Rh2Eu3H12 (P-3m1, No. 164); DFT-HSE06; calculated Eg (direct) 1.49 eV
Ag2KCs3F9 (P-3m1, No. 164); DFT-HSE06; calculated Eg (direct) 1.10 eV
CaCuF5 (C2/c); DFT-HSE06; calculated Eg (direct) 3.59 eV
CaKRbH4 (I4mm, No. 107); DFT-HSE06; calculated Eg (direct) 4.52 eV; calculated band gap including spin-orbit coupling 4.48 eV
TiBeLa3S7 (P63, No. 173); DFT-HSE06; calculated Eg (direct) 1.63 eV
Pd2MnNa2O6 (C2/m, No. 12); r²SCAN+U; calculated Eg (direct) 0.23 eV
VCrCs2Br6 (C2/m, No. 12); DFT-HSE06; calculated Eg (direct) 2.88 eV
C8H12N6O4 (P21/c, No. 14); DFT-HSE06; calculated Eg (direct) 6.47 eV; calculated band gap including spin-orbit coupling 6.47 eV
Bi10Ca2O17 (Cm, No. 8); DFT-HSE06; calculated Eg (direct) 2.14 eV; calculated band gap including spin-orbit coupling 2.09 eV; calculated minimum direct band gap with spin-orbit coupling 2.11 eV
C13H13N5S (P-1, No. 2); DFT-HSE06; calculated Eg (direct) 3.67 eV; calculated band gap including spin-orbit coupling 3.60 eV
Tl2USb2S6 (P-1); DFT-HSE06; calculated Eg (direct) 2.41 eV
Np3K4S8 (R-3m, No. 166); DFT-HSE06; calculated Eg (direct) 2.52 eV